ordered Hf0.5Zr0.25Ti0.25O2 (space group #121), biaxially strained by +1% in the (001) plane by DFT-PBE → volume per atom 11.3 Å^3/atom
TiW (space group #65), -3% uniaxial strain parallel to [010] by DFT-PBE → min. optical phonon freq. at Γ (imag. as negative) 148.2 cm⁻¹